First-principles data

Task: estimate the optB88-vdW//rev-vdW-DF2 result for an adlayer of Al(CH3) on the Al-terminated (110) facet of ZrAl3 in the D0₂₃ structure (in-plane cell area 1.47 nm²) (remark: not checked against measurements; lies above a mixture of thinner and denser layers in rev-vdW-DF2).
Answer: mean formation energy per adsorbate (2.7 per nm², against Al(s), CH4(g) and H2(g)) 0.10 eV

Q: What does rev-vdW-DF2 give for an adlayer of atomic P on Al/Cu-terminated θ-CuAl2(101) (in-plane cell area 1.41 nm²) (remark: not checked against measurements; the surface itself rearranges; at best metastable in rev-vdW-DF2; may be far too high, as forms that rebuild the surface were set aside)?
A: The mean formation energy per adsorbate (14.9 per nm², against PH3(g) and H2(g)) is -0.39 eV.